Simulation summary

tetragonal CuPd$_{2}$Sn [P4/mmm] by DFT (r2SCAN) -> ΔE$_{f}$ -0.35 eV per atom
tetragonal HfIr$_{2}$Ni [P4/mmm] by DFT (r2SCAN) -> ΔE$_{f}$ -0.72 eV per atom
Pb2ZnMoO6 [Cm] by r2SCAN+rVV10 -> ΔE$_{f}$ -1.74 eV per atom
Ba3Sb2 [R-3c] by r2SCAN+rVV10 -> ΔE$_{f}$ -1.19 eV per atom [experiment: Ba3Sb2 (phase not stated): formation enthalpy = -733 kJ/mol]
hexagonal MgPdSc [P$\bar{6}$2m] by DFT (r2SCAN) -> ΔE$_{f}$ -0.61 eV per atom
triclinic CuLiS [P1] by hybrid DFT (HSE06) -> ΔE$_{f}$ -0.87 eV per atom
rhombohedral MoO$_{6}$Sr$_{3}$ [R$\bar{3}$] by DFT (r2SCAN) -> ΔE$_{f}$ -2.84 eV per atom
NaLiV2Cl6 [R3] by DFT (r2SCAN) -> ΔE$_{f}$ -1.84 eV per atom
cubic CoMn$_{2}$Pt [Fm$\bar{3}$m] by DFT (r2SCAN) -> ΔE$_{f}$ -0.43 eV per atom
trigonal FeO$_{8}$Se$_{2}$Tl [P321] by DFT (r2SCAN) -> ΔE$_{f}$ -0.90 eV per atom
cubic CaS$_{4}$Zn$_{3}$ [P$\bar{4}$3m] by r2SCANh -> ΔE$_{f}$ -1.23 eV per atom
triclinic BBe$_{2}$F$_{2}$LiO$_{3}$ [P1] by r2SCAN+rVV10 -> ΔE$_{f}$ -3.02 eV per atom
monoclinic Ag$_{5}$Al$_{2}$Fe$_{3}$S$_{10}$ [Pm] by DFT (r2SCAN) -> ΔE$_{f}$ -0.61 eV per atom
olivine LiMnO$_{4}$P by DFT (r2SCAN) -> ΔE$_{f}$ -2.43 eV per atom
trigonal AlCeSi$_{2}$ [P$\bar{3}$m1] by DFT (r2SCAN) -> ΔE$_{f}$ -0.53 eV per atom
rhombohedral GdLaN$_{2}$ [R$\bar{3}$m] by DFT (r2SCAN) -> ΔE$_{f}$ -1.62 eV per atom
rhombohedral CsIn$_{2}$Li$_{2}$Sn$_{2}$ [R$\bar{3}$m] by DFT (r2SCAN) -> ΔE$_{f}$ -0.37 eV per atom
orthorhombic Cl$_{4}$KMo [Cmc2$_{1}$] by r2SCAN+U+rVV10 -> ΔE$_{f}$ -1.57 eV per atom
rhombohedral ordered Rb$_{0.5}$Na$_{0.5}$Li$_{2}$Sb [R$\bar{3}$m] by DFT (r2SCAN) -> ΔE$_{f}$ -0.66 eV per atom
Ba2LaRuO6 [P21] by DFT (r2SCAN) -> ΔE$_{f}$ -2.55 eV per atom
tetragonal CrN$_{2}$Na [I$\bar{4}$2d] by r2SCAN+rVV10 -> ΔE$_{f}$ -0.52 eV per atom
hexagonal AgScSi [P$\bar{6}$2m] by DFT (r2SCAN) -> ΔE$_{f}$ -0.56 eV per atom
cubic Cl$_{6}$CrCsNi [F$\bar{4}$3m] by DFT (PBE) -> ΔE$_{f}$ -1.02 eV per atom
Cu$_3$BS$_3$ [Cmc2$_1$] by DFT (PBE) -> ΔE$_{f}$ -0.15 eV per atom